With r²SCAN+rVV10, we obtain for a Cl atom (in ClF2; bonded to 2 F, and to O of the surface) of reacted ClF3 (split into ClF2 (on Hf and O) and F (on Hf)) on hydroxylated monoclinic HfO2 (001) facet with 7.6 μ-OH groups per nm² (adsorbate coverage of 0.95 per nm²) (remark: other products may be lower) a shortest bond length Cl-F of 1.68 Å, a longest bond length Cl-F of 1.96 Å, a bond length Cl-O (to the surface) of 1.59 Å and a height above the adsorbate-free surface's top heavy atom of 1.4 Å.